Simulation summary

| crystal | symmetry | system | functional | energy relative to the rutile phase [meV atom⁻¹] |
|---|---|---|---|---|
| rutile germanium dioxide | P42/mnm | relaxed from the Pnnm structure | rigid-ion Morse (force field) | 0.000 |